Computed values

formula	space group	system	lab value	method	remark	result
Ba2SrCa3As6 (barium strontium calcium arsenide)	#155	-	-	r2SCAN	-	maximum zone-centre phonon frequency ω_max of the modelled cell 230.8 cm⁻¹; excess enthalpy over a mechanical mixture of P-6m2 BaCaAs2 and P-6m2 SrCaAs2 6.730 meV/atom
TiHf3CN3	#107	-	-	PET-OMat-S (machine-learned potential)	-	enthalpy of formation -1.6 eV per atom
Zn3Mg2Se4Te	#160	-1.2% axial strain in the [1-100] direction	-	r²SCAN+D3(BJ)	-	atomic volume 25 A^3/atom
ZrHf2S4Se2	#156	-	-	MACE-MPA-0+D3(BJ) (machine-learned potential)	-	atomic volume 22 A^3/atom
Zr4SiSn	I422	-	-	PBEsol	without LO-TO splitting	ω_max(Γ) 330 cm⁻¹
tantalum monoxide (TaO)	#166	using the VO cell parameters	-	r2SCAN	-	average nearest-neighbor distance ⟨d_NN⟩ 2.097 Å; average Ta-site bond length (6 nearest neighbors) 2.097 Å
fluorine (F)	#176	1 GPa	F2 (solid) at ambient pressure: density = 1.9 g/cm³	HSE06+D3	doubtful: the pseudopotential, basis or grid may have caused an error	lattice parameter a 8.419 Å; c 3.001 Å; ρ_calc 2.055 g/cm³; relative volume change -12.50 %
BaAuO2 (barium gold oxide)	#194	strained +2.25% in shear between [0001] and [11-20]	-	r2SCAN	without LO-TO splitting	ω_max(Γ) 695 cm⁻¹
TiCuAl6	Fm-3m	-	-	r2SCAN	-	electron-phonon mass enhancement parameter λ 0.275; electronic mean free path ℓ at 300 K 14.59 nm
indium oxide (In2O3)	#12	+3% axial strain in the [100] direction	-	PBEsol	-	lowest optical-branch frequency at the BZ center (negative for an imaginary mode) 64.23 cm⁻¹
SrCaO2 (strontium calcium oxide)	#141	uniaxially strained by +3% along [110], zero transverse strain	-	r2SCAN	without LO-TO splitting	ω_max(Γ) 358 cm⁻¹
Zn3Cd3Te5Se	#8	-	-	SCAN0	-	computed electronic band gap 2.1 eV
TiCu3	Pmmn	-	-	OFR2	-	DOS within ~0.2 eV of E_F 0.641 states/eV per atom
Al4InSbAs4	#160	-	-	PET-OMAD-S (machine-learned potential)	without LO-TO splitting	ω_max(Γ) 363 cm⁻¹
TiAlC2 (titanium aluminum carbide)	#123	-	-	LDA	-	c13 134.5 GPa; c33 417.2 GPa; c44 82.08 GPa; Hill-averaged Poisson ratio 0.292; longitudinal acoustic velocity (polycrystalline average) 9.607 km/s; speed of sound (shear waves, polycrystal) 5.205 km/s
Hf2SSe2Te	#156	-	-	SCAN+rVV10	-	enthalpy of formation -1.4 eV per atom